ScHfNb2C4 (R3m) by DFT-r2SCAN → colour CIELAB (L*) 72, colour CIELAB (a*) 1, colour CIELAB (b*) 6, colour CIELAB (C*) 6
Mg4TiTa3N8 (R-3m, #166) by DFT-r2SCAN → colour CIELAB (L*) 43, colour CIELAB (a*) 3, colour CIELAB (b*) -26, colour CIELAB (C*) 26